First-principles data

[HSE06 with spin–orbit coupling] BeCsF3 in Pnma, free holes (remark: The holes are so heavy that they may hop rather than move in bands, which the calculation assumes): (PF/τ)_max (300 K) = 9.8 ×10¹⁰ W/(m K² s), (PF/τ)_max (600 K) = 9.8 ×10¹⁰ W/(m K² s), (PF/τ)_max (900 K) = 9.3 ×10¹⁰ W/(m K² s)